Computed values

r2SCAN molecular dynamics run on H-passivated Si(111) (initially one H per top-layer Si) with HCl added at a coverage of 5.2 nm⁻², recoil ejection of H from the surface, 4.203 eV primary knock-on atom H, 2.27 Å deeper than the outermost atom, 1 H–Si bond to the slab, directed along the normal toward vacuum, 1.15 nm² cell, 0 K, one simulation finished: vertical rise Δz of H at 1.94 fs = 0.54 Å, vertical rise Δz of H at 4.11 fs = 1.06 Å, vertical rise Δz of H at 6.85 fs = 1.56 Å, vertical rise Δz of H at 11.13 fs = 2.05 Å, vertical rise Δz of H at 17.61 fs = 2.51 Å, vertical rise Δz of H at 29.04 fs = 3.02 Å
r2SCAN molecular dynamics run on F/H-terminated GaN(10-10) surface, with one F atop every topmost Ga and one H atop every topmost N, recoil ejection of H from the surface, 5.469 eV primary knock-on atom H, 0.65 Å deeper than the outermost atom, 1 H–N bond to the slab, directed along the normal toward vacuum, 0.99 nm² cell, 0 K, one simulation finished: vertical rise Δz of H at 1.79 fs = 0.53 Å, vertical rise Δz of H at 4.33 fs = 1.05 Å, vertical rise Δz of H at 8.36 fs = 1.56 Å, vertical rise Δz of H at 14.17 fs = 2.07 Å, vertical rise Δz of H at 21.49 fs = 2.58 Å